{"compound": "TiNbAl6", "space_group": "P4/mmm", "method": "DFT-LDA", "remark": "doubtful: it includes the strain energy of another functional's geometry", "energy of mixing from TiAl3 and NbAl3 in the Pm-3m structure [meV/atom]": -0.426}